According to r²SCAN+rVV10, MgSc2WTe6 (C2/m) has a density of 6.15 g/cm³, an energy above competing phases of 148 meV/atom and a cohesive energy of 4.18 eV/atom.

According to HSE06, CaSnO₃ (No. 148) has a net moment of 0.0 μB per atom.